{"compound": "Zr3TiC2Sn2", "space_group": "P3m1, no. 156", "method": "HISS+SOC", "calculated energy band gap [eV]": 0.00}
{"compound": "ZrHf4Co", "space_group": "P4/mmm, no. 123", "system": "+1.2% uniaxial strain along [001]", "method": "LDA", "density of states within about 0.2 eV of the Fermi energy [states/eV per atom]": 1.089}
{"compound": "CePt2Zn3", "space_group": "P6/mmm, no. 191", "method": "r2SCAN", "remark": "doubtful", "mean atomic volume [A^3/atom]": 17.7}
{"compound": "Co2AgAl", "space_group": "P4/mmm, no. 123", "system": "on the lattice of Co2CuAl", "method": "r2SCAN", "magnetic moment per atom [μB/atom]": 0.59}
{"compound": "Sc3Se2S", "space_group": "Immm, no. 71", "method": "r2SCAN", "mean atomic volume [A^3/atom]": 19.6}
{"compound": "C6H4Br2O2Se", "space_group": "Pc, no. 7", "method": "LDA", "calculated Eg (direct) [eV]": 2.747}
{"compound": "CdHg4Se3STe", "space_group": "C2221", "method": "r2SCAN", "formation energy per atom [eV atom⁻¹]": -0.33}
{"compound": "Al6BAs7", "space_group": "R3m, no. 160", "method": "HSE06", "calculated energy band gap [eV]": 1.09}